## tetragonal Ba₂Au₂Al₆Si₃ (space group I4mm, #107), neutral vacant Al site (Va_Al) (5-fold site), 26-atom supercell
HSE results
density of states within about 0.4 eV of the Fermi level: 0.270 states/eV per atom

## hcp elemental ruthenium, (10-11) face, 10.2 Å slab
GGA-PBEsol results
surface energy: 3.4 J/m2

## tetragonal Zr₂Co₂Sn (space group P4/mbm, #127), (100) face, 3.5 Å slab
HSE results
remark: doubtful: it includes the strain energy of another functional's geometry
surface energy: 1.9 J/m2

## Sr2HfSnO6 (space group I4/m)
GGA-PBEsol results
energy of formation: -2.9 eV/atom

## tetragonal Be₂SnSiAs₄ (space group I-4, #82), Cu dopant on a Be site (Cu_Be) (site 2 of 2), 1-in-10 replacement
r²SCAN results
substitution energy: 1.1 eV

## trigonal RbCdInCl₆ (space group P312, #149), (11-20) face, 13.3 Å slab
HISS results
ionization energy: 8.9 eV

## monoclinic Rb₂BaSn₂Se₄ (space group C2/m, #12), (100) face, 8.1 Å slab
HSE results
ionization energy: 5.2 eV

## trigonal NaIrS₂ (space group P-3m1, #164), neutral Li in an interstitial position (Liᵢ), pure-element reservoirs, 36-atom supercell
optPBE-vdW results
defect formation energy: 0.6 eV

## tetragonal Nb₅Te₄ (space group I4/m, #87), Na dopant on a Nb site (Na_Nb) (12-fold site), 1-in-15 replacement
optB88-vdW results
remark: doubtful: it includes the strain energy of another functional's geometry
substitution energy: 2.0 eV

## orthorhombic magnesium tetraboride (MgB₄) (space group Pnma, #62), Be dopant on a B site (Be_B) (5-fold site), 1-in-32 replacement
HSE results
theoretical widest gap near the Fermi level: 0.383 eV
theoretical gap between filled and empty levels: 0.000 eV

## NiPd3Pt4Sn4 (space group Cm)
r²SCAN results
density: 13.15 g/cm³
mean distance to the nearest neighbour: 2.644 Å
lattice constant a: 8.124 Å
lattice constant b: 7.796 Å
lattice constant c: 7.186 Å
β of the conventional cell: 115.0 °

## cubic MgYHgTl (space group F-43m, #216)
GGA-PBEsol results
longitudinal speed of sound in a polycrystal: 3.137 km/s
transverse speed of sound in a polycrystal: 1.526 km/s
elastic Debye temperature: 178.8 K

## trigonal nickel diselenide (NiSe₂) (space group P-3m1, #164), isolated sheet, 2 ML
rVV10 results
work function: 5.2 eV

## tetragonal Rh₂ZnIn₅ (space group P4₂/m, #84)
r²SCAN results
energy of formation: -0.4 eV/atom

## Ca3Pd9B2Ge (space group P-3)
r2SCAN+SOC results
density of states within about 0.4 eV of the Fermi level: 0.322 states/eV per atom

## orthorhombic PtAu₅Cu₆ (space group Immm, #71), neutral vacant Cu site (Va_Cu) (next to 7 Au, 4 Cu and 1 Pt), 36-atom supercell
r²SCAN results
density of states within about 0.4 eV of the Fermi level: 0.252 states/eV per atom